NpFe2Si2 (space group I4/mmm) by PBEsol => length of lattice vector a 3.907 Å, c-axis length 9.282 Å; vs expt.: a = 3.87 Å (ThCr2Si2 type)